{"formula": "a-Ga-Zn-O (Ga:Zn = 1:2) containing an H_i defect", "case": "156-atom sample no. 3", "xc": "r²SCAN + transition-state theory", "remark": "a learned potential made the glass; not checked against measurements", "ratio of proton to deuteron diffusivity at 100 °C": 3.1}
{"formula": "a-In-Zn-O (In:Zn = 1:2) containing an H_i defect", "case": "156-atom sample no. 7", "xc": "r²SCAN + transition-state theory", "remark": "a learned potential made the glass; not checked against measurements", "ratio of proton to deuteron diffusivity at 100 °C": 1.5, "ratio of proton to deuteron diffusivity at 200 °C": 1.4, "ratio of proton to deuteron diffusivity at 300 °C": 1.4, "ratio of proton to deuteron diffusivity at 400 °C": 1.4}